DFT results

## Ga3In3P4Sb2 (P3m1), strained +1.5% in shear between [11-20] and [1-100]
GGA-PBEsol results
lowest optical phonon at the zone centre (negative if imaginary): 25.31 cm⁻¹

## RuW2Ta3 (Cmm2)
MACE-MPA-0 (machine-learned potential) results
lowest optical phonon at the zone centre (negative if imaginary): 53.53 cm⁻¹

## Ga4Al2P5Sb (P3m1), on the lattice of Ga4Al2As5Sb
PET-OMat-S (machine-learned potential) results
lowest optical phonon at the zone centre (negative if imaginary): 42.57 cm⁻¹

## ZnBa2SeO6 (Fm-3m)
GGA-PBEsol results
lowest optical phonon at the zone centre (negative if imaginary): 132.4 cm⁻¹

## ordered Sn0.125Ge0.125Si0.75 (Pmm2), under an applied pressure of 1 GPa
r²SCAN results
lowest optical phonon at the zone centre (negative if imaginary): 76.46 cm⁻¹

## SrCaMn4Ge4 (Cmmm)
GGA-PBEsol results
lowest optical phonon at the zone centre (negative if imaginary): 79.47 cm⁻¹

## chalcopyrite AgAlSe2 (I-42d), +2% uniaxial strain along [001], other dimensions held
GGA-PBEsol results
lowest optical phonon at the zone centre (negative if imaginary): 30.05 cm⁻¹

## CuAuCs4As2 (C2/m), +1.5% [100] uniaxial strain
r²SCAN results
lowest optical phonon at the zone centre (negative if imaginary): 34.32 cm⁻¹

## Pt8Co (I4/mmm), ε_biax = +0.75% in the (001) plane
MEAM (force field) results
lowest optical phonon at the zone centre (negative if imaginary): 98.78 cm⁻¹

## MoPt2 (Immm), -2% uniaxial strain along [010]
HSE results
lowest optical phonon at the zone centre (negative if imaginary): 117.1 cm⁻¹

## Ga2NSb (Pmc21), +2.4% uniaxial strain along [100]
GGA-PBEsol results
lowest optical phonon at the zone centre (negative if imaginary): 37.27 cm⁻¹

## Sn2Al3RhY3 (P-62m)
MACE-MPA-0 (machine-learned potential) results
lowest optical phonon at the zone centre (negative if imaginary): 96.35 cm⁻¹

## Hg4BeSe5 (I-4), ε_biax = +2% in the (001) plane
GGA-PBEsol results
lowest optical phonon at the zone centre (negative if imaginary): 25.99 cm⁻¹

## Ni7Ge (Fm-3m), +3.6% biaxial strain in (001), no Poisson relaxation
r²SCAN results
lowest optical phonon at the zone centre (negative if imaginary): 106.8 cm⁻¹

## InAgGeSe4 (I-4)
DFT-LDA results
lowest optical phonon at the zone centre (negative if imaginary): 52.04 cm⁻¹

## delafossite CuInO2 (R-3m), +3.6% shear strain between [0001] and [1-100]
PBE0 results
lowest optical phonon at the zone centre (negative if imaginary): 125.0 cm⁻¹

## ZnCdGeSe4 (I-4), -2.4% [100] uniaxial strain
GGA-PBEsol results
lowest optical phonon at the zone centre (negative if imaginary): 61.10 cm⁻¹

## Zn2CdBeS4 (R3m), ε_biax = +1.5% in the (0001) plane
GGA-PBEsol results
lowest optical phonon at the zone centre (negative if imaginary): 43.19 cm⁻¹
mean electronic relative permittivity: 5.991
long-wavelength refractive index (mean over directions): 2.448
birefringence (extraordinary less ordinary index): 0.024

## V2TiSi2C5 (P3m1), cell parameters taken from TiNb2Si2C5
PET-MAD-S 1.6 (machine-learned potential) results
lowest optical phonon at the zone centre (negative if imaginary): 105.3 cm⁻¹

## Cu3Sc3SiGe2 (P-62m)
HSE results
lowest optical phonon at the zone centre (negative if imaginary): 115.2 cm⁻¹

## NaSbSe2 (R-3m)
GGA-PBEsol results
lowest optical phonon at the zone centre (negative if imaginary): 76.13 cm⁻¹

## FeNi2Te4 (C2/m), +3% biaxial strain in the (001) plane
HSE results
lowest optical phonon at the zone centre (negative if imaginary): 28.59 cm⁻¹

## BaAsPN4 (Cc)
PET-MAD-S 1.6 (machine-learned potential) results
lowest optical phonon at the zone centre (negative if imaginary): 89.06 cm⁻¹

## Hf2Y (R-3m)
GGA-PBEsol results
lowest optical phonon at the zone centre (negative if imaginary): 70.18 cm⁻¹
resistivity from phonons at 300 K (in the basal plane): 63.98 μΩ cm
resistivity from phonons at 300 K (along c): 73.59 μΩ cm
electron-phonon coupling constant λ: 0.815
electrons' mean free path at 300 K: 2.060 nm